Within ωB97M-V//ωB97X-D3(BJ), the gas-phase dissociation Hf(OEt)4⁺ → Hf(OEt)3⁺ + OEt (remark: not checked against measurements; a structure keeps a stray imaginary mode) is found to have a dissociation energy at 0 K of 2.04 eV. Within r2SCAN+rVV10, the reaction O-H* + Ir(acac)3 → O-Ir(acac)2* + Hacac (Ir(acac)3 = tris(acetylacetonato)iridium) at a full inhibitor layer of (dimethylamino)trimethylsilane (bound by SiMe3(NMe2) + H* → SiC3H9* + C2H7N; 2.8 per nm²) on a-SiO₂ slab with 4.1 surface OH per nm² (cell footprint 1.45 nm²) (remark: not checked against measurements; crowded by its periodic images; from a constrained structure, not a true saddle; one patch of a glass that a learned potential made; the slab has a lower form) is found to have an activation barrier (from the adsorbed state) of 4.65 eV. Within transition-state theory on rev-vdW-DF2//r2SCAN+rVV10, the reaction Hf(OtBu)4 → C16H35HfO4* + H* (by C-H scission; Hf(OtBu)4 = tetrakis(tert-butoxo)hafnium) at a full inhibitor layer of (dimethylamino)trimethylsilane (bound by SiMe3(NMe2) → SiC5H14N* + ½ H2; 1.9 per nm²), less one molecule per cell, on bare Ru(0001) (1.57 nm² cell, gas at 10 Pa) (remark: not checked against measurements; an unconfirmed saddle; assumes that the H is carried off; the inhibitors move aside, over an unknown barrier; with estimated vibrations) is found to have a log10 of the net rate per site in s⁻¹, ignoring competing reactions (150 °C) of 0.3, a log10 of the net rate per site in s⁻¹, ignoring competing reactions (250 °C) of -0.9 and a log10 of the net rate per site in s⁻¹, ignoring competing reactions (350 °C) of -1.6. An O atom (bonded to 1 In, 1 Ga and 2 Zn; 2.73 Å from the defect) at interstitial H (charge -1; as H on metal; nearest metals In at 2.0 Å, In at 2.0 Å, Zn at 2.4 Å, Zn at 2.9 Å and In at 3.1 Å) in amorphous InGaZnO₄ with a low mass density of 5.53 g cm⁻³ was studied in HSE06 on r2SCAN geometries (remark: such values missed their lab check; a learned potential made the glass; usually not the lowest form at this charge), where its quadrupole coupling C_Q of ¹⁷O equals -2.76 MHz. wurtzite GaN ((0001) film at -3% biaxial strain) was studied in r2SCAN+rVV10 (remark: this method missed its lab check), where its optical permittivity perpendicular to c equals 5.17 and its optical permittivity along c equals 5.59. Within r2SCAN-D4//ωB97X-D3(BJ), the gas-phase dissociative electron attachment e⁻ + GaH2(NHMe) → GaH2 + NHMe⁻ (remark: not checked against measurements) is found to have a thermochemical threshold energy at 0 K of 3.22 eV. Within transition-state theory on HSE06//r2SCAN+rVV10 with r2SCAN+rVV10's prefactor, an individual ruthenium adatom on the surface of monolayer 1T-SnS₂ (remark: the same calculation in r2SCAN+rVV10 missed its lab check on barriers; functionals disagree on its spin) is found to have a rate per path of hopping in the easiest direction (25 °C) of 1.1e-25 s⁻¹, a rate per path of hopping in the easiest direction (100 °C) of 4.4e-18 s⁻¹, a rate per path of hopping in the easiest direction (250 °C) of 2.1e-09 s⁻¹ and a rate per path of hopping in the easiest direction (400 °C) of 0.00014 s⁻¹. Within rev-vdW-DF2//r2SCAN+rVV10, the reaction O-H* + Ir(acac)3 → O-Ir(acac)2* + Hacac (first ligand exchange) on hydroxylated monoclinic HfO₂(1̄11) surface with terminal and bridging OH densities of 2.3 and 2.3 nm⁻², respectively (cell cross-section 1.31 nm² parallel to the surface) (remark: not checked against measurements) is found to have a desorption energy of the gaseous product of 1.63 eV. Carbon at an interstitial site in monoclinic gallium(III) oxide (lowest-energy configuration for each charge state) was studied in DD-r2SCAN (remark: not checked against measurements), where its relaxation volume (charge +2, Fermi level at the valence band top) equals 11.1 Å³, its relaxation volume (charge +2, Fermi level at the conduction band bottom) equals 25.4 Å³, its slope of the formation energy with tensile biaxial strain in the (001) plane (charge +2, Fermi level at the valence band top) equals 27 meV/% and its slope of the formation energy with tensile strain under uniaxial stress along [100] (charge +2, Fermi level at the valence band top) equals 73 meV/%. Within harmonic transition-state theory on r2SCAN+rVV10//rev-vdW-DF2, the elementary step C₂H₅* + * → CH₃* + CH₂* on Al-terminated Al₃Ta(110) (remark: the same calculation in rev-vdW-DF2 missed its lab check on barriers) is found to have a log10 of the forward rate constant in s⁻¹ (200 °C) of -8.3, a log10 of the forward rate constant in s⁻¹ (300 °C) of -4.6, a log10 of the forward rate constant in s⁻¹ (400 °C) of -1.9 and a log10 of the backward rate constant in s⁻¹ (300 °C, per site at unit coverages) of -3.9. the wet-etch step in which aqueous HF cleaves the Si-H bond on silicon (modeled as the cluster SiH(SiH₃)₂-H) (3 additional explicit water molecules, 1 M etchant, associative mechanism) was studied in DLPNO-CCSD(T)/CBS//B3LYP-D4 plus ωB97M-V/SMD solvation (remark: this method missed its lab check; in ωB97M-V/SMD it lies below a neighboring minimum, so is no barrier from that side), where its Gibbs energy of the second transition state relative to the separated reactants (Si-H breaks and H transfer, 25 °C) equals 94.1 kJ/mol. F in place of one N atom 2.1 Å below the TiN(100) surface was studied in rev-vdW-DF2 (remark: this method missed its lab check on pure metals; magnetic, but relaxed without spin), where its substitution energy (F taken from gaseous HF minus ½ H2, N returned to gaseous NH3 minus 3/2 H2) equals 2.42 eV and its segregation energy (from the like site 4.3 Å deep, negative if this site is favored) equals 0.68 eV.